Relaxed structures from a DFT study of these cases:
- tetrakis(dimethylamido)hafnium adsorbed on a full inhibitor layer of 1-octanethiol (bound by OctSH + OH* → C8H17S* + H2O; 4.2 per nm²) on amorphous HfO2 with 6.7 OH per nm²
- the reaction [C8H17S]* + Hf(NMe2)4 → NMe2* + [C8H17S]Hf(NMe2)3 (Hf(NMe2)4 = tetrakis(dimethylamido)hafnium) at a full inhibitor layer of 1-octanethiol (bound by OctSH + OH* → C8H17S* + H2O; 4.2 per nm²) on amorphous HfO2 with 6.7 OH per nm²
- the reaction Hf(NMe2)4 → HfC8H24N4(H)* (in which the surface's O-H bond parts, with what it took from the surface in brackets; Hf(NMe2)4 = tetrakis(dimethylamido)hafnium) at a full inhibitor layer of 1-octanethiol (bound by OctSH + OH* → C8H17S* + H2O; 4.2 per nm²) on amorphous HfO2 with 6.7 OH per nm²
- the reaction O-H* + Hf(NMe2)4 → O-Hf(NMe2)3* + HNMe2 (Hf(NMe2)4 = tetrakis(dimethylamido)hafnium) at a full inhibitor layer of 1-octanethiol (bound by OctSH + OH* → C8H17S* + H2O; 4.2 per nm²) on amorphous HfO2 with 6.7 OH per nm²
- tetrakis(dimethylamido)hafnium adsorbed on a full inhibitor layer of 1-octanethiol (bound by OctSH + OH* → C8H17S* + H2O; 4.2 per nm²), less one molecule per cell, on amorphous HfO2 with 6.7 OH per nm²
- the reaction Hf(NMe2)4 → HfC8H24N4(H)* (in which the surface's O-H bond parts, with what it took from the surface in brackets; Hf(NMe2)4 = tetrakis(dimethylamido)hafnium) at a full inhibitor layer of 1-octanethiol (bound by OctSH + OH* → C8H17S* + H2O; 4.2 per nm²), less one molecule per cell, on amorphous HfO2 with 6.7 OH per nm²
- the reaction [C8H17S]* + Hf(NMe2)4 → NMe2* + [C8H17S]Hf(NMe2)3 (Hf(NMe2)4 = tetrakis(dimethylamido)hafnium) at a full inhibitor layer of 1-octanethiol (bound by OctSH + OH* → C8H17S* + H2O; 4.2 per nm²), less one molecule per cell, on amorphous HfO2 with 6.7 OH per nm²
- the reaction O-H* + Hf(NMe2)4 → O-Hf(NMe2)3* + HNMe2 (Hf(NMe2)4 = tetrakis(dimethylamido)hafnium) at a full inhibitor layer of 1-octanethiol (bound by OctSH + OH* → C8H17S* + H2O; 4.2 per nm²), less one molecule per cell, on amorphous HfO2 with 6.7 OH per nm²

They can include metastable forms and reference structures, such as a clean host or a free molecule. Learned potentials proposed many of the starting structures, and made any amorphous part.

A slab (C32H78Hf28O59S4), relaxed in r2SCAN+rVV10 with the first 49 atoms held:
201
Lattice="11.0452 0 0 -0.3012 10.8186 0 0 0 35" pbc="T T F"
H 3.936 6.808 6
O 4.147 7.473 6.655
H 0.503 1.544 7.021
H 2.618 3.776 7.005
O 1.034 0.885 7.479
O 1.971 3.436 7.627
H 6.892 8.544 7.691
O 1.544 9.102 7.87
O 9.528 8.735 8.066
Hf 3.057 7.979 8.209
H 4.377 10.627 8.22
O 2.018 6.307 8.3
O 4.565 9.685 8.312
O 6.901 8.257 8.61
Hf -0.088 9.996 8.559
O 10.165 4.413 8.75
Hf 2.333 1.742 8.914
O 4.261 1.958 8.916
Hf 1.026 4.792 8.981
H 6.879 6.044 8.958
O 9.872 0.572 9.287
O 6.962 5.309 9.578
O 7.571 2.533 9.751
Hf 8.725 8.243 9.782
O 1.72 0.124 9.932
Hf 5.617 9.168 10.042
O 1.548 3.061 10.13
Hf 8.717 4.309 10.109
O 3.958 7.954 10.117
Hf 5.618 2.347 10.356
O 9.403 6.454 10.389
O 10.53 9.066 10.431
O 5.564 0.263 10.567
Hf 8.797 1.012 10.78
O 7.66 9.826 10.836
O 0.983 5.385 10.872
O 5.046 4.194 10.951
O 6.887 7.56 10.973
O 9.74 2.813 11.216
Hf 6.206 5.764 11.69
O 1.466 8.172 11.661
Hf 0.733 10.249 11.7
Hf -0.152 6.857 11.828
Hf 0.517 3.438 11.92
O 7.726 4.499 11.956
O 4.279 2.079 12.061
O 6.846 1.814 12.203
Hf 3.387 7.977 12.179
O 5.192 9.052 12.168
O 9.987 0.176 12.233
O 1.015 1.502 12.367
O 4.161 6.133 12.377
O 10.296 5.039 12.627
O 2.803 10.181 12.577
Hf 5.15 0.305 12.659
Hf 3.996 3.929 12.753
O 9.38 8.118 12.774
Hf 7.36 8.694 12.755
O 2.051 4.094 13.175
O 6.782 6.88 13.449
O 5.785 4.347 13.526
Hf 7.483 3.203 13.584
O 6.644 10.451 13.556
O 0.433 9.887 13.711
O 0.36 6.918 13.915
Hf 10.738 1.047 13.968
O 8.823 1.739 14.226
O -0.083 3.121 14.251
O 3.025 8.11 14.271
O 4.374 0.3 14.569
Hf 10.338 5.155 14.605
O 3.846 2.999 14.709
Hf 10.12 8.597 14.725
Hf 2.242 10.123 14.733
O 8.327 4.741 14.824
H 5.56 5.061 14.758
O 7.925 8.727 14.874
O 1.532 1.115 15.062
O 6.539 2.048 15.057
Hf 1.875 3.138 15.149
Hf 7.868 0.214 15.174
O 9.57 10.532 15.344
Hf 7.51 6.699 15.367
Hf 1.899 6.997 15.504
O 1.061 5.052 15.634
O 5.601 5.691 15.568
O 9.538 6.835 15.655
O 0.917 8.662 15.872
Hf 4.848 1.73 15.993
H 5.283 5.213 16.363
O 6.556 0.25 16.741
O 2.467 3.095 17.027
O 2.923 6.387 17.05
S 3.382 10.509 17.138
H 5.883 10.271 17.15
H 7.314 4.031 17.253
H 10.902 1.144 17.417
H 8.963 2.51 17.409
S 6.495 7.368 17.545
S 5.06 3.523 17.84
H 9.95 9.611 17.844
H 0.619 9.864 17.886
Hf 2.535 4.776 18.109
C 6.821 3.866 18.216
C 10.806 0.77 18.444
C 10.748 10.087 18.431
C 8.928 2.491 18.513
H 7.513 9.359 18.467
O 0.651 4.922 18.587
H 8.709 0.383 18.658
H 2.686 1.189 18.709
H 6.941 1.789 18.734
C 3.152 0.208 18.811
H 9.589 3.301 18.84
H 6.856 4.806 18.763
C 7.447 8.317 18.789
C 7.486 2.711 18.949
H 8.463 7.932 18.87
C 9.434 1.14 18.985
H 0.538 1.283 19.02
H 10.62 7.425 18.984
H 5.225 0.64 19.167
H 2.112 10.318 19.173
H 1.229 7.906 19.324
H 0.289 5.306 19.388
C 4.368 0.259 19.729
C 0.202 7.973 19.695
C -0.251 9.423 19.801
H 5.62 8.262 19.902
H 7.425 2.858 20.033
H 4.323 10.06 20.04
H 9.424 1.099 20.08
C 6.693 8.22 20.114
H 5.353 5.637 20.339
H 9.81 9.478 20.273
S 3.032 4.999 20.527
H 0.426 9.975 20.464
H 3.923 2.174 20.575
H 5.173 3.904 20.622
H 6.871 7.233 20.554
H 0.168 7.458 20.658
H 6.914 10.292 20.665
C 4.154 1.164 20.934
C 4.815 4.89 20.925
C 7.031 9.305 21.131
H 2.091 0.711 21.372
H 8.081 9.231 21.439
H 5.1 1.238 21.485
C 3.056 0.732 21.895
H 5.087 9.297 22.044
H 2.94 10.525 22.242
H 7.163 5.543 22.332
H 6.782 3.832 22.412
C 5.047 5.093 22.414
C 6.134 9.216 22.36
H 2.709 2.681 22.712
H 4.754 6.11 22.689
C 6.496 4.813 22.81
H 6.234 8.222 22.812
H 6.701 0.452 22.947
H 4.388 4.418 22.971
C 2.954 1.678 23.084
C 6.422 10.277 23.413
H 3.939 1.76 23.564
H 0.946 1.155 23.65
H 7.44 10.141 23.799
C 1.929 1.256 24.126
H 4.413 10.364 24.184
C 6.731 4.82 24.32
H 2.184 0.26 24.51
H 7.749 4.471 24.53
H 7.208 6.906 24.519
C 5.433 10.24 24.572
H 6.057 4.09 24.786
H 5.514 6.54 24.789
H 1.546 3.221 24.902
C 6.53 6.178 24.982
H 5.461 9.248 25.039
H 5.927 1.477 25.168
C 1.828 2.235 25.288
C 5.998 0.485 25.631
H 2.819 2.36 25.738
H 10.869 1.723 25.935
H 7.03 0.391 25.991
C 0.833 1.791 26.35
H 3.997 0.461 26.469
C 6.772 6.154 26.485
H 1.094 0.803 26.739
H 7.794 5.813 26.682
H 7.191 8.252 26.66
C 5.034 0.392 26.807
H 6.11 5.412 26.948
H 5.52 7.826 26.97
C 6.553 7.507 27.148
H 0.804 2.484 27.192
H 4.847 10.256 27.327
H 5.203 1.19 27.532
C 6.832 7.494 28.644
H 7.87 7.218 28.846
H 6.653 8.472 29.095
H 6.192 6.771 29.155

A slab (C40H102Hf29N4O59S4), relaxed in r2SCAN+rVV10 with the first 49 atoms held:
238
Lattice="11.0452 0 0 -0.3012 10.8186 0 0 0 37.5" pbc="T T F"
H 3.936 6.808 6
O 4.147 7.473 6.655
H 0.503 1.544 7.021
H 2.618 3.776 7.005
O 1.034 0.885 7.479
O 1.971 3.436 7.627
H 6.892 8.544 7.691
O 1.544 9.102 7.87
O 9.528 8.735 8.066
Hf 3.057 7.979 8.209
H 4.377 10.627 8.22
O 2.018 6.307 8.3
O 4.565 9.685 8.312
O 6.901 8.257 8.61
Hf -0.088 9.996 8.559
O 10.165 4.413 8.75
Hf 2.333 1.742 8.914
O 4.261 1.958 8.916
Hf 1.026 4.792 8.981
H 6.879 6.044 8.958
O 9.872 0.572 9.287
O 6.962 5.309 9.578
O 7.571 2.533 9.751
Hf 8.725 8.243 9.782
O 1.72 0.124 9.932
Hf 5.617 9.168 10.042
O 1.548 3.061 10.13
Hf 8.717 4.309 10.109
O 3.958 7.954 10.117
Hf 5.618 2.347 10.356
O 9.403 6.454 10.39
O 10.53 9.066 10.431
O 5.564 0.263 10.567
Hf 8.797 1.012 10.78
O 7.66 9.826 10.836
O 0.983 5.385 10.872
O 5.046 4.194 10.951
O 6.887 7.56 10.973
O 9.74 2.813 11.216
Hf 6.206 5.764 11.69
O 1.466 8.172 11.661
Hf 0.733 10.249 11.7
Hf -0.152 6.857 11.828
Hf 0.517 3.438 11.92
O 7.726 4.499 11.956
O 4.279 2.079 12.061
O 6.846 1.814 12.203
Hf 3.387 7.977 12.179
O 5.192 9.052 12.168
O 9.998 0.174 12.226
O 1.021 1.505 12.361
O 4.163 6.13 12.372
O 10.29 5.036 12.618
O 2.807 10.172 12.581
Hf 5.152 0.304 12.653
Hf 7.362 8.695 12.748
Hf 3.992 3.927 12.764
O 9.38 8.118 12.766
O 2.05 4.098 13.191
O 6.785 6.882 13.447
O 5.782 4.344 13.535
O 6.651 10.456 13.537
Hf 7.492 3.209 13.576
O 0.445 9.889 13.708
O 0.354 6.921 13.913
Hf 10.756 1.054 13.963
O 8.838 1.745 14.199
O -0.078 3.127 14.261
O 3.028 8.093 14.286
O 4.377 0.29 14.567
Hf 10.324 5.167 14.595
O 3.83 3.001 14.749
Hf 10.129 8.59 14.712
Hf 2.247 10.105 14.73
O 8.312 4.752 14.823
H 5.555 5.096 14.751
O 7.927 8.736 14.864
O 6.568 2.043 15.046
Hf 7.886 0.214 15.145
O 1.55 1.119 15.058
Hf 1.86 3.151 15.192
O 9.58 10.533 15.316
Hf 7.494 6.723 15.369
O 1.014 5.074 15.649
O 5.573 5.733 15.557
Hf 1.908 6.976 15.554
O 9.524 6.844 15.656
O 0.928 8.653 15.856
Hf 4.884 1.712 15.971
H 5.258 5.229 16.343
O 6.552 0.221 16.689
H 9.062 2.721 17.118
O 2.325 3.158 17.101
H 7.317 4.154 17.079
H 5.854 10.238 17.07
H 0.095 1.406 17.156
O 2.815 6.374 17.175
S 3.416 10.546 17.168
S 6.489 7.46 17.541
H 10.29 9.849 17.465
H 0.934 10.187 17.646
S 5.102 3.567 17.739
H 8.918 0.481 18.096
C 6.869 3.929 18.051
C -0.031 10.337 18.125
C 10.987 0.991 18.159
C 9.027 2.607 18.215
Hf 2.571 4.727 18.287
H 7.396 9.568 18.308
H 7.074 1.827 18.41
H 10.799 7.651 18.478
C 9.556 1.235 18.58
H 9.675 3.396 18.613
H 8.542 8.263 18.591
C 7.486 8.533 18.645
C 7.588 2.751 18.682
H 6.915 4.837 18.652
H 0.648 1.534 18.799
H 1.414 8.129 18.789
C 3.375 0.176 18.919
H 2.921 1.169 18.927
H 5.442 0.692 19.103
C 0.403 8.153 19.204
O 1.013 4.904 19.349
H 2.367 10.271 19.315
C -0.049 9.583 19.438
H 9.695 5.105 19.566
C 4.693 0.148 19.684
H 9.428 1.054 19.651
H 4.734 9.931 19.744
H 7.546 2.81 19.774
H 9.107 6.743 19.779
H 9.991 9.593 19.867
H 5.852 8.396 20.024
H 3.28 6.897 20.051
H 0.395 7.568 20.122
C 6.945 8.41 20.066
H 0.594 10.068 20.184
H 0.152 2.748 20.267
C 9.267 5.789 20.298
H 7.232 7.441 20.482
H 5.679 3.587 20.574
S 3.372 4.107 20.607
H 5.444 5.34 20.637
H 8.27 5.416 20.593
H 7.061 10.494 20.614
H 2.893 8.496 20.677
H 4.235 1.797 20.969
C 3.159 7.47 20.975
C 7.401 9.524 21.001
H 8.494 9.573 21.02
C 4.637 0.784 21.071
C 5.117 4.386 21.061
H 9.149 3.439 21.217
N 0.132 2.886 21.275
H 5.668 0.9 21.431
N 10.151 5.94 21.425
H 1.967 1.893 21.468
Hf 1.022 5.202 21.482
H 4.152 7.526 21.458
H 9.424 1.712 21.583
C 9.792 2.736 21.736
H 0.545 0.859 21.782
H 2.5 10.744 21.835
C 0.971 1.863 21.905
N 2.178 6.887 21.856
H 9.638 7.948 21.856
C 3.846 0.044 22.14
C 9.678 6.956 22.334
H 3.928 9.845 22.258
H 7.1 3.188 22.37
H 5.804 9.336 22.43
C 6.898 9.316 22.422
C 5.324 4.34 22.565
H 7.424 4.893 22.612
H 8.662 6.735 22.699
H 9.747 2.95 22.801
H 7.179 8.308 22.751
H 1.699 8.701 22.848
C 6.778 4.069 22.939
H 1.052 2.086 22.97
H 4.709 3.539 22.986
H 4.963 5.271 23.005
C 2.085 7.689 23.055
H 7.416 0.52 23.154
H 10.331 7.032 23.205
H 3.511 1.783 23.361
C 7.43 10.323 23.433
H 8.528 10.325 23.403
C 3.917 0.771 23.477
N 0.913 4.779 23.532
H 3.076 7.822 23.525
H 4.974 0.904 23.748
H 2.995 4.96 23.717
H 9.887 4.729 23.849
H 1.428 7.218 23.787
C 2.128 4.664 24.309
C 7.013 3.787 24.424
C 10.819 4.545 24.384
H 1.825 10.804 24.382
H 7.952 3.233 24.523
C 3.196 0.07 24.617
H 5.663 6.453 24.605
H 2.304 3.636 24.673
H 3.262 9.859 24.706
H 6.224 3.111 24.781
H 10.785 3.515 24.79
C 6.963 10.009 24.848
H 5.865 9.99 24.87
H 7.909 5.652 25.028
H 7.285 8.993 25.109
H 2.1 5.31 25.203
H 10.837 5.214 25.263
C 7.089 4.999 25.351
H 4.941 5.154 25.539
C 5.811 5.823 25.491
H 7.417 1.174 25.658
C 7.768 0.166 25.903
H 8.863 0.208 25.862
H 3.006 1.81 25.866
C 3.369 0.78 25.954
H 4.525 8.272 25.972
H 4.44 0.856 26.178
H 7.373 4.636 26.347
C 5.825 6.713 26.727
H 6.728 7.333 26.715
C 4.594 7.6 26.831
H 1.574 0.021 26.902
H 3.679 7.002 26.852
C 2.649 0.075 27.094
H 2.712 9.87 27.211
C 7.017 10.611 27.309
H 5.926 10.578 27.373
H 5.905 6.082 27.619
H 7.39 9.623 27.59
H 4.615 8.216 27.733
H 2.792 0.592 28.044
H 7.676 0.508 28.051

A slab (C38H95Hf29N3O59S4), relaxed in r2SCAN+rVV10 with the first 49 atoms held:
228
Lattice="11.0452 0 0 -0.3012 10.8186 0 0 0 37.5" pbc="T T F"
H 3.936 6.808 6
O 4.147 7.473 6.655
H 0.503 1.544 7.021
H 2.618 3.776 7.005
O 1.034 0.885 7.479
O 1.971 3.436 7.627
H 6.892 8.544 7.691
O 1.544 9.102 7.87
O 9.528 8.735 8.066
Hf 3.057 7.979 8.209
H 4.377 10.627 8.22
O 2.018 6.307 8.3
O 4.565 9.685 8.312
O 6.901 8.257 8.61
Hf -0.088 9.996 8.559
O 10.165 4.413 8.75
Hf 2.333 1.742 8.914
O 4.261 1.958 8.916
Hf 1.026 4.792 8.981
H 6.879 6.044 8.958
O 9.872 0.572 9.287
O 6.962 5.309 9.578
O 7.571 2.533 9.751
Hf 8.725 8.243 9.782
O 1.72 0.124 9.932
Hf 5.617 9.168 10.042
O 1.548 3.061 10.13
Hf 8.717 4.309 10.109
O 3.958 7.954 10.117
Hf 5.618 2.347 10.356
O 9.403 6.454 10.39
O 10.53 9.066 10.431
O 5.564 0.263 10.567
Hf 8.797 1.012 10.78
O 7.66 9.826 10.836
O 0.983 5.385 10.872
O 5.046 4.194 10.951
O 6.887 7.56 10.973
O 9.74 2.813 11.216
Hf 6.206 5.764 11.69
O 1.466 8.172 11.661
Hf 0.733 10.249 11.7
Hf -0.152 6.857 11.828
Hf 0.517 3.438 11.92
O 7.726 4.499 11.956
O 4.279 2.079 12.061
O 6.846 1.814 12.203
Hf 3.387 7.977 12.179
O 5.192 9.052 12.168
O 9.991 0.174 12.231
O 1.019 1.502 12.364
O 4.161 6.133 12.37
O 10.292 5.039 12.622
O 2.803 10.173 12.583
Hf 5.151 0.306 12.659
Hf 7.364 8.699 12.749
Hf 3.993 3.93 12.755
O 9.384 8.116 12.771
O 2.048 4.107 13.184
O 6.786 6.886 13.445
O 5.783 4.353 13.525
O 6.646 10.453 13.547
Hf 7.486 3.206 13.578
O 0.44 9.885 13.712
O 0.36 6.913 13.924
Hf 10.745 1.048 13.967
O 8.831 1.746 14.218
O -0.081 3.123 14.244
O 3.017 8.092 14.287
O 4.373 0.279 14.574
Hf 10.325 5.159 14.601
O 3.835 2.995 14.708
H 5.562 5.097 14.735
Hf 10.124 8.595 14.721
Hf 2.243 10.107 14.74
O 8.316 4.748 14.822
O 7.931 8.738 14.861
O 6.537 2.035 15.017
O 1.539 1.114 15.06
Hf 7.874 0.22 15.161
Hf 1.866 3.139 15.155
O 9.574 10.535 15.331
Hf 7.496 6.723 15.363
O 5.583 5.728 15.548
Hf 1.895 6.979 15.544
O 1.016 5.048 15.671
O 9.527 6.841 15.659
O 0.922 8.658 15.876
Hf 4.86 1.724 15.975
H 5.284 5.213 16.332
O 6.572 0.284 16.732
O 2.442 3.089 17.037
H 7.378 4.105 17.108
O 2.843 6.361 17.141
H 5.877 10.312 17.137
S 3.417 10.55 17.18
H 8.961 2.475 17.257
H 0.09 1.61 17.469
S 6.455 7.488 17.498
H 10.172 10.063 17.583
S 5.15 3.564 17.729
H 0.841 10.296 17.694
C 6.895 3.976 18.082
Hf 2.627 4.686 18.192
C -0.088 10.451 18.242
C 9.016 2.638 18.348
H 7.353 9.578 18.344
C -0.027 1.113 18.441
H 10.774 7.74 18.399
H 9.668 3.507 18.492
H 6.895 4.946 18.577
H 8.482 8.257 18.616
C 7.426 8.531 18.649
H 8.967 0.558 18.799
H 7.059 1.959 18.822
H 1.389 8.175 18.779
C 3.329 0.224 18.909
H 2.892 1.224 18.876
C 7.618 2.897 18.876
C 9.63 1.413 18.99
H 0.74 1.556 19.084
H 5.398 0.705 19.182
C 0.367 8.185 19.169
O 1.04 4.808 19.258
H 9.74 5.476 19.254
H 2.288 10.346 19.293
C -0.078 9.6 19.497
C 4.606 0.192 19.737
H 4.624 9.971 19.848
H 7.676 3.171 19.934
H 9.048 6.953 19.925
H 9.971 9.587 19.948
H 0.324 7.545 20.05
H 5.747 8.431 19.967
C 6.836 8.358 20.045
H 9.651 1.533 20.079
C 9.264 5.9 20.139
H 8.293 5.4 20.295
H 3.39 7.018 20.253
H 0.579 10.036 20.261
H 7.034 7.342 20.397
S 3.421 4.237 20.515
H 5.681 3.568 20.602
H 5.558 5.331 20.721
H 7.147 10.385 20.716
H 2.766 8.593 20.756
H 4.136 1.893 20.95
C 4.479 0.865 21.103
C 5.139 4.387 21.078
C 3.09 7.609 21.123
C 7.342 9.364 21.07
H 8.428 9.277 21.177
Hf 1.073 5.27 21.271
N 10.115 5.761 21.292
H 5.484 0.929 21.541
H 2.538 0.124 21.711
H 3.992 7.771 21.736
N 2.057 6.946 21.881
C 3.559 0.191 22.11
H 5.604 9.257 22.327
H 3.585 9.98 22.283
H 10.319 3.031 22.422
C 9.525 6.408 22.444
H 9.585 7.509 22.387
C 6.691 9.159 22.431
H 6.881 2.946 22.55
H 8.457 6.164 22.543
C 5.214 4.271 22.592
H 7.347 4.621 22.723
H 6.871 8.126 22.76
H 1.259 8.709 22.754
H 4.507 3.507 22.928
N 0.924 4.182 23.008
H 4.881 5.21 23.035
C 1.676 7.729 23.035
C 6.613 3.882 23.058
H 7.273 0.334 23.197
H 3.06 1.91 23.295
C -0.042 3.14 23.268
C 3.529 0.931 23.441
H 0.433 2.161 23.449
H 10.023 6.089 23.364
C 7.174 10.119 23.508
H 0.931 7.207 23.638
H 8.264 10.039 23.611
H 2.547 7.925 23.682
H 4.562 1.128 23.762
H 2.483 5.224 23.951
H 10.393 3.367 24.159
C 1.77 4.423 24.157
H 1.464 10.813 24.259
H 2.35 3.535 24.448
C 2.81 0.172 24.548
C 6.753 3.663 24.564
H 7.679 3.105 24.736
H 5.383 6.367 24.661
H 5.422 9.915 24.737
H 2.962 9.996 24.652
H 5.935 3.012 24.903
C 6.513 9.854 24.854
H 1.175 4.714 25.04
H 7.606 5.564 25.126
H 6.725 8.822 25.161
C 6.787 4.909 25.449
H 4.629 5.033 25.514
C 5.49 5.715 25.535
H 7.003 1.016 25.654
H 2.341 1.841 25.822
C 2.852 0.876 25.898
H 4.153 8.143 25.992
C 6.95 10.812 25.954
H 8.042 10.781 26.049
H 3.896 1.104 26.147
H 7.049 4.582 26.462
C 5.41 6.571 26.793
H 3.258 6.832 26.759
C 4.163 7.442 26.83
H 0.873 10.655 26.792
H 6.305 7.201 26.859
C 2.224 0.048 27.01
H 2.435 9.907 27.118
H 5.215 10.528 27.225
C 6.306 10.502 27.299
H 6.584 9.505 27.648
H 5.435 5.917 27.671
H 4.104 8.025 27.751
H 2.268 0.561 27.972
H 6.908 0.401 28.064

A slab (C40H102Hf29N4O59S4), relaxed in r2SCAN+rVV10 with the first 49 atoms held:
238
Lattice="11.0452 0 0 -0.3012 10.8186 0 0 0 37.5" pbc="T T F"
H 3.936 6.808 6
O 4.147 7.473 6.655
H 0.503 1.544 7.021
H 2.618 3.776 7.005
O 1.034 0.885 7.479
O 1.971 3.436 7.627
H 6.892 8.544 7.691
O 1.544 9.102 7.87
O 9.528 8.735 8.066
Hf 3.057 7.979 8.209
H 4.377 10.627 8.22
O 2.018 6.307 8.3
O 4.565 9.685 8.312
O 6.901 8.257 8.61
Hf -0.088 9.996 8.559
O 10.165 4.413 8.75
Hf 2.333 1.742 8.914
O 4.261 1.958 8.916
Hf 1.026 4.792 8.981
H 6.879 6.044 8.958
O 9.872 0.572 9.287
O 6.962 5.309 9.578
O 7.571 2.533 9.751
Hf 8.725 8.243 9.782
O 1.72 0.124 9.932
Hf 5.617 9.168 10.042
O 1.548 3.061 10.13
Hf 8.717 4.309 10.109
O 3.958 7.954 10.117
Hf 5.618 2.347 10.356
O 9.403 6.454 10.39
O 10.53 9.066 10.431
O 5.564 0.263 10.567
Hf 8.797 1.012 10.78
O 7.66 9.826 10.836
O 0.983 5.385 10.872
O 5.046 4.194 10.951
O 6.887 7.56 10.973
O 9.74 2.813 11.216
Hf 6.206 5.764 11.69
O 1.466 8.172 11.661
Hf 0.733 10.249 11.7
Hf -0.152 6.857 11.828
Hf 0.517 3.438 11.92
O 7.726 4.499 11.956
O 4.279 2.079 12.061
O 6.846 1.814 12.203
Hf 3.387 7.977 12.179
O 5.192 9.052 12.168
O 9.986 0.199 12.261
O 4.172 6.149 12.344
O 1.013 1.508 12.383
O 10.295 5.033 12.617
O 2.799 10.209 12.577
Hf 5.113 0.309 12.674
Hf 4.003 3.951 12.77
O 9.395 8.111 12.809
Hf 7.366 8.704 12.755
O 2.035 4.095 13.171
O 5.794 4.369 13.525
O 6.777 6.879 13.458
O 6.666 10.463 13.515
Hf 7.457 3.159 13.573
O 0.438 9.916 13.734
O 0.383 6.864 13.922
Hf 10.797 1.086 14.02
O 2.994 8.13 14.24
O 8.854 1.773 14.275
O -0.018 3.156 14.303
O 3.88 2.794 14.528
O 4.425 0.172 14.632
Hf 10.291 5.126 14.605
O 8.31 4.737 14.804
H 5.643 4.992 14.797
Hf 10.127 8.61 14.757
Hf 2.235 10.121 14.764
O 7.886 8.721 14.905
O 6.495 1.999 15.028
O 1.606 1.211 15.134
Hf 7.855 0.204 15.155
Hf 2.002 3.371 15.153
O 3.24 5.266 15.225
Hf 7.471 6.631 15.335
Hf 1.906 6.863 15.36
O 9.577 10.523 15.361
O 5.784 5.434 15.722
O 9.491 6.829 15.655
O 0.823 5.056 15.88
O 0.918 8.619 15.871
Hf 4.762 1.718 15.987
O 6.553 0.139 16.722
H 7.837 3.115 16.762
O 3.228 3.25 16.894
Hf 4.22 5.051 16.983
H 9.27 1.378 17.055
H 5.939 10.126 17.106
O 2.947 6.796 17.22
S 3.302 10.445 17.197
S 6.319 7.219 17.597
C 7.578 3.273 17.81
H 3.226 7.552 17.754
H 10.632 4.353 17.932
H 10.294 6.588 17.874
S 5.767 3.17 17.961
C 9.455 1.558 18.121
H 10.322 2.226 18.129
H 7.883 4.291 18.075
H 10.16 10.491 18.074
H 2.142 1.052 18.445
H 1.192 3.75 18.389
H 1.582 5.894 18.443
H 1.264 10.197 18.393
C 2.444 0.005 18.549
H 0.41 7.709 18.595
H 8.272 8.192 18.599
C 8.211 2.212 18.714
C 0.332 4.332 18.729
C 9.828 0.231 18.773
C -0.165 6.798 18.774
H 7.475 1.416 18.866
H 8.61 10.46 18.901
C 7.365 7.732 19
N 0.791 5.7 19.056
H 4.94 0.653 19.397
H 6.466 9.635 19.388
H 7.664 6.833 19.544
H -0.1 3.843 19.602
H 10.218 6.964 19.62
H 8.41 2.639 19.699
S 3.65 5.239 19.74
C 6.649 8.699 19.927
C 2.773 10.558 19.913
H 0.455 0.86 19.966
H 9.361 5.027 19.961
H 6.002 5.134 19.989
H 3.104 9.51 19.951
C 10.553 0.331 20.113
C 4.243 0.662 20.241
H 5.658 8.293 20.166
H 3.886 1.697 20.313
H 10.528 10.132 20.42
C 5.195 5.169 20.723
H 1.99 10.662 20.672
C 9.302 5.1 21.044
H 8.512 8.857 21.022
H 8.722 0.821 21.168
H 9.928 2.085 21.228
H 5.747 3.152 21.216
H 5.273 6.127 21.239
C 7.435 8.963 21.218
C 9.798 0.996 21.266
H 1.336 2.918 21.32
Hf 1.541 5.67 21.274
H 8.517 5.835 21.273
H 8.933 4.129 21.42
H 5.003 10.038 21.411
C 5.009 0.268 21.503
H 5.946 0.838 21.547
H 7.292 10 21.527
C 5.297 4.016 21.716
N 10.551 5.466 21.662
H 4.292 3.723 22.028
H 3.607 8.611 22.142
H 1.145 9.438 22.148
H 7.224 7.021 22.155
N 1.837 7.447 22.159
H -0.112 8.191 22.172
C 1.595 3.009 22.384
C 7.041 8.075 22.39
H 3.844 6.888 22.455
H 5.959 8.16 22.549
C 0.879 8.452 22.547
C 10.258 0.484 22.624
H 2.333 2.222 22.579
C 3.172 7.735 22.637
H 0.295 0.622 22.723
N 2.096 4.331 22.694
H 7.089 4.779 22.663
H 9.787 10.223 22.662
H 3.269 0.004 22.76
C 4.268 0.454 22.82
H 4.113 1.522 22.994
H 0.691 2.777 22.965
C 6.101 4.405 22.954
C 10.322 5.526 23.102
H 9.483 6.197 23.334
H 6.745 2.413 23.411
H 10.069 4.538 23.52
H 5.598 5.241 23.459
H 8.844 8.35 23.518
H 0.149 5.903 23.641
H 0.816 8.552 23.644
H 8.455 0.987 23.691
H 3.176 7.926 23.722
C 7.763 8.443 23.677
C 9.533 1.144 23.783
H 9.7 2.225 23.802
H 4.886 9.617 23.848
C 6.282 3.258 23.935
H 7.58 9.502 23.901
C 4.697 10.683 24.019
H 5.986 0.332 24.116
C 2.472 4.456 24.079
H 5.301 2.902 24.269
H 3.299 3.779 24.341
H 2.791 5.475 24.301
H 9.846 0.739 24.749
H 7.589 6.549 24.681
H 8.134 3.89 24.828
H 1.635 4.212 24.753
C 7.34 7.599 24.87
H 6.247 7.641 24.959
C 7.123 3.612 25.154
H 2.926 10.423 25.204
C 4.231 0.029 25.325
H 4.084 1.098 25.524
H 9.966 8.526 25.465
H 7.487 1.55 25.644
H 6.708 4.502 25.643
H 9.783 6.861 26.018
C 7.209 2.474 26.163
C 9.487 7.895 26.218
C 7.969 8.04 26.189
H 4.735 9.114 26.346
H 7.695 9.084 26.384
C 4.627 10.19 26.508
H 6.214 2.292 26.589
H 5.629 10.602 26.65
H 9.19 2.926 26.849
H 7.536 7.454 27.007
H 9.894 8.178 27.19
C 8.206 2.722 27.286
H 4.073 10.333 27.437
H 8.628 0.642 27.719
H 7.921 3.628 27.834
C 8.306 1.544 28.246
H 7.338 1.327 28.704
H 9.02 1.733 29.049
